| crystal | symmetry | system | theory | remark | surface energy [J/m2] | experiment |
|---|---|---|---|---|---|---|
| YRu₂Al₁₀(021) surface | Cmcm | - | r2SCAN | - | 1.57 | - |
| FeSi-type ruthenium monosilicide(210) surface | - | - | r2SCAN | - | 2.46 | - |
| ZrGe₂O₆(101) surface | P4₂/mnm | - | r²SCAN+rVV10 | - | 0.84 | - |
| CuAlTeS(101) surface | I2₁2₁2₁ | - | r2SCAN | - | 0.32 | - |
| LiPbInO₄(110) surface | Imma | - | r2SCAN | - | 0.85 | - |
| K₃AuTe(121) surface | Pnma | - | r2SCAN | - | 0.17 | - |
| BaTe₄O₉(100) surface | C2/c | - | r2SCAN | - | 0.35 | - |
| wurtzite ZnTe | P63mc | (10-10) surface | r2SCAN | - | 0.28 | ZnTe (F-43m): surface energy 0.56 J/m² ((110) face, fracture energy, fracture experiments) |
| Nd₂Zn₆Ge₃(213̄1) surface | P6̄2m | - | r2SCAN | - | 1.11 | - |
| Pt₈Si₂B(110) surface | C2/m | - | r2SCAN | - | 1.77 | - |
| Mg₂Sn₂AsP₃(101̄) surface | C2 | - | r²SCAN+rVV10 | - | 1.01 | - |
| Hf₂SnN MAX phase(202̄1) surface | P6₃/mmc | - | r2SCAN | - | 1.40 | - |
| Dion–Jacobson RbLaNb₂O₇(010) surface | Imma | - | r²SCAN+rVV10 | may be polar | 1.28 | - |
| InHf3N2 | P63/mmc | (0001) surface | r2SCAN | - | 1.84 | - |
| barium zincate (BaZnO₂) | P3₁21 | (022̄1) facet | r²SCAN+rVV10 | - | 1.07 | - |
| Li₄Ca₃Ge₂N₆(111) surface | C2/m | - | r2SCAN | - | 1.12 | - |